Simulation summary

crystal	space group	theory	mean distance from P to its 2 nearest neighbours [Å]
Cs2H4AsP	Imm2	r²SCAN	1.432